First-principles data

| Crystal | Symmetry | Case | Theory | Surface formation energy [J/m^2] |
|---|---|---|---|---|
| CaF2-type PtAl₂(111) surface | - | 6.8 Å thick | DFT-PBEsol | 1.32 |
| B1 LiH(110) surface | - | 9.8 Å thick | DFT-PBE | 0.72 |
| ZrTiN₂(112̄0) surface | R3̄m, #166 | 7.8 Å thick | DFT-PBEsol | 2.88 |
| Sc₂GaN₃(010) surface | Immm, #71 | 6.7 Å thick | DFT-PBE | 0.96 |
| Ga₂PAs(110) surface | Pmc2₁, #26 | 3.4 Å thick | DFT-PBE | 0.43 |
| YSc₂N₃(110) surface | I4/mmm, #139 | 4.6 Å thick | DFT-r2SCAN | 1.12 |
| SrAg₂(110) surface | Imma, #74 | 6.2 Å thick | DFT-PBE | 0.68 |
| Li₃ZnSn(112̄0) surface | R3m, #160 | 6.8 Å thick | SevenNet-0 (machine-learned potential) | 0.55 |